DFT results

MgSb2O6 (100) (P42/mnm)/SrSi6N8 (100) (Imm2)
functional: r²SCAN+rVV10 with HSE06 band edges
barrier height for holes going from MgSb2O6 to SrSi6N8: -1.68 eV
barrier height for electrons going from SrSi6N8 to MgSb2O6: -2.85 eV

GaN (10-10) (P63mc)/YScO3 (110) (Pnma)
functional: r²SCAN+rVV10 with HSE06 band edges
barrier height for holes going from GaN to YScO3: 1.63 eV
barrier height for electrons going from YScO3 to GaN: -1.47 eV

Fm-3m BaS(100) on P4/nmm BaHBr(001)
functional: r²SCAN+rVV10 with HSE06 band edges
barrier height for holes going from BaS to BaHBr: 0.409 eV
barrier height for electrons going from BaHBr to BaS: -0.605 eV

Fm-3m NaCl(100) on P42/ncm AuBr(001)
functional: r²SCAN+rVV10 with HSE06 band edges
barrier height for holes going from NaCl to AuBr: -1.57 eV
barrier height for electrons going from AuBr to NaCl: 2.62 eV